Calculated properties

BeSrSi [P6$_3$/mmc] was studied in r²SCAN, where its energy of formation equals -0.33 eV per atom. Within r²SCAN, Pb$_2$Cs$_3$F$_{11}$ [I4/mmm] is found to have an energy of formation of -2.55 eV per atom. In$_3$Pd$_2$Ac [P6/mmm] was studied in GGA-PBE, where its energy of formation equals -0.60 eV per atom. Zn$_2$Cu$_3$La [P6/mmm] was studied in r²SCAN, where its energy of formation equals -0.22 eV per atom. Within HSE06+D3, Ga$_2$Cd$_2$S$_5$ [C2] is found to have an energy of formation of -0.79 eV per atom. Li$_2$SiS$_3$ [Cmc2$_1$] was studied in r²SCAN, where its energy of formation equals -1.21 eV per atom. Sn$_3$Tl$_4$Rh$_8$Mg$_3$ [I4/mmm] was studied in r²SCAN, where its energy of formation equals -0.43 eV per atom. Within r²SCAN, LaNa$_3$H$_2$O$_2$ [R$\bar{3}$m] is found to have an energy of formation of -1.55 eV per atom. Ir$_3$W [Pm$\bar{3}$m] was studied in GGA-PBE, where its energy of formation equals -0.28 eV per atom. Within r²SCAN, MgCu4As2 [R-3m] is found to have an energy of formation of -0.13 eV per atom. WTi$_2$C$_3$ [C2/m] was studied in r²SCAN, where its energy of formation equals -0.70 eV per atom. Within r²SCAN, Rh$_2$SrB$_2$ [Fddd] is found to have an energy of formation of -0.65 eV per atom. Within r²SCAN, ZnCaSrF$_6$ [Cmc2$_1$] is found to have an energy of formation of -3.67 eV per atom. Within r²SCAN+rVV10, KZn4P3 [R-3m] is found to have an energy of formation of -0.40 eV per atom. Within r²SCAN, Al$_5$Y$_2$C$_5$ [P$\bar{6}$m2] is found to have an energy of formation of -0.34 eV per atom. InLuSe$_2$ [R$\bar{3}$m] was studied in r²SCAN+rVV10, where its energy of formation equals -1.44 eV per atom. Within r²SCAN, CsIn2F7 [Cmmm] is found to have an energy of formation of -2.90 eV per atom. Within r²SCAN, beta-MnB is found to have an energy of formation of -0.47 eV per atom. In experiments on it, the formation enthalpy is -75.3 kJ/mol, or -0.39 eV/atom (298 K). Within r²SCAN, rock-salt InSe [Fm$\bar{3}$m] is found to have an energy of formation of -0.55 eV per atom. In the lab, InSe (phase not stated) shows a formation enthalpy of -118 kJ/mol (298.15 K). BN [P$\bar{6}$m2] was studied in r²SCAN+D4, where its energy of formation equals -1.40 eV per atom. Measurements on BN (phase not stated) find a formation enthalpy of -60.7 kcal/mol (powder, 298 K, combustion calorimetry). Ga2TeSe2 [I41md] was studied in HSE06+D3, where its energy of formation equals -0.59 eV per atom. Within r²SCAN+rVV10, CoTaTe2 [P21/c] is found to have an energy of formation of -0.30 eV per atom. Within GGA-PBE, ThLa$_2$N$_3$ [P$\bar{3}$m1] is found to have an energy of formation of -1.43 eV per atom. Y2Rh3Ge [R-3m] was studied in r²SCAN+rVV10, where its energy of formation equals -0.93 eV per atom.